| crystal | space group | functional | remark | energy relative to the composition-weighted average of GeSiN$_2$O and TiSiN$_2$O in their Cm forms [meV/atom] |
|---|---|---|---|---|
| triclinic TiGeSi$_2$N$_4$O$_2$ | P1 | PBEsol | doubtful: it includes the strain energy of another functional's geometry | 26.05 |